First-principles data

Formula	Symmetry	Case	Method	Remark	Result
sphalerite (zinc sulfide)	-	hydrogen on the sulfur site	DD-RSH-CAM	this method missed its lab check	highest thermodynamically stable charge state 1 e; minimum stable charge state -1 e
HfZrO4	Cmmm	La on Hf's site	r2SCAN with HSE06 band edges	this method missed its lab check	highest thermodynamically stable charge state 1 e
isolated iron adatom on an unsupported 2H-MoTe2 monolayer	-	-	dielectric-dependent range-separated hybrid r2SCAN	a charge is only barely stable	q_max (stable charge states) 1 e; lowest stable charge state -1 e
alpha-As2Te3	C2/m	Ni on As's site, on the 4i site with 6 Te neighbours at a mean 2.88 Å	r2SCAN+rVV10 with HSE06 band edges	this method missed its lab check	highest thermodynamically stable charge state 1 e; minimum stable charge state -1 e